Simulation summary

We ran PBEsol on Al6Sb5As (#157) and found that its B_0 is 56 GPa. We ran HSE06@PBE on the (110) surface of thortveitite-type In2Ge2O7 (C2/m) (5.3 Å film) and found that its electron affinity χ is 5.65 eV. We ran PBE on rutile tungsten dioxide(110) surface (#136) (10.5 Å slab) and found that its surface energy is 1.68 J m⁻². When AlGaN2(100) surface (#29) (8.2 Å slab) is calculated with PBEsol, the E_vac − E_VBM is 5.76 eV. We ran PBEsol on BAl4As3Sb2 (Cm) and found that its a-axis length is 6.977 Å, its length of lattice vector b is 4.046 Å, its length of lattice vector c is 16.86 Å, its crystal density is 4.135 g/cm³, its mean distance to the closest neighbouring atom is 2.410 Å and its avg. NN distance (B) is 2.077 Å. We ran PBE on Cd on the In site (Cd(In)) in InGa2AlO6 (#146) (on 1 of 4 sublattice sites) and found that its total magnetic moment per cell is 1 μ_B and its maximum local spin moment is 0.111 μ_B. We ran PBEsol on Au6Ag(001) surface (#12) (19.1 Å slab) and found that its work function φ is 5.09 eV. We ran PBEsol on vanadium on the W site in MoWO6 (#99) (on 1 of 4 sublattice sites) and found that its a-axis length is 5.273 Å, its length of lattice vector c is 3.986 Å, its ⟨d⟩ from the doped site to its 5 NNs is 1.821 Å and its ΔV/V (per-atom volumes) is -0.612 %. When CuAg2TeS3I (#8) is calculated with PBEsol, the formation energy from the elements is -0.12 eV per atom. We ran HSE06@PBE on MgZnSe2(11-20) surface (#160) (6.1 Å slab) and found that its electron affinity χ is 3.24 eV. When cobalt aluminide(001) surface (#12) (3.9 Å slab) is calculated with PBEsol, the surface energy is 2.17 J m⁻². We ran PBE on a neutral Mn vacancy in HgMnO3 (Pm-3m) (40-atom cell) and found that its average outward breathing displacement of the defect's nearest neighbours is 0.127 Å and its maximum host-atom displacement Δr_max is 0.184 Å. Experiment gives Au (fcc, Fm-3m) a mean surface energy of 1.4 J/m². When face-centered cubic gold(111) surface (9.4 Å slab) is calculated with EAM (force field), the surface energy is 0.53 J m⁻². When a neutral In monovacancy (V(In)) (next to 6 In and 6 Ti) in ZrTiInN (#187) (32-atom simulation cell, with respect to the elemental phases) is calculated with PBE, the formation energy E_f is 2.16 eV. When CdHgZn3S5(11-20) surface (#160) (5.9 Å slab) is calculated with PBEsol, the mean distance to the closest neighbouring atom is 2.330 Å, the slab thickness between the outermost nuclei is 4.547 Å and the smallest interatomic separation is 2.240 Å. We ran r²SCAN+D3(BJ) on Si2GeO6 (#21) and found that its CBM effective mass is 0.54 m_e.